compound & space group & system & method & remark & highest optical phonon frequency at Γ [cm^-1] \\
\hline
PdNi2Al & P4/mmm & -1% uniaxial strain along [001] & r²SCAN & without LO-TO splitting & 306 \\
CaScLi$_{2}$Ga$_{2}$ & P-3m1 & - & HSE06 & without LO-TO splitting & 400 \\
Sc3As2S & Immm & -3% biaxial strain in the (100) plane, other dimensions held & GGA-PBEsol & without LO-TO splitting & 331 \\
ordered Sc$_{0.6}$Ga$_{0.2}$In$_{0.2}$N & Imm2 & - & r²SCAN & without LO-TO splitting & 657 \\
YCuS$_{2}$ & R-3m & - & r²SCAN & without LO-TO splitting & 422 \\
ScBiSe$_{3}$ & P2$_{1}$/m & - & r²SCAN & without LO-TO splitting & 273 \\
Yb$_{6}$NbO$_{12}$ & R-3 & constrained to the Y$_{6}$NbO$_{12}$ lattice & r²SCAN & without LO-TO splitting & 709 \\
BaVNiP$_{2}$ & I-4m2 & (110) in-plane biaxial strain of -0.8% & r²SCAN & without LO-TO splitting & 415 \\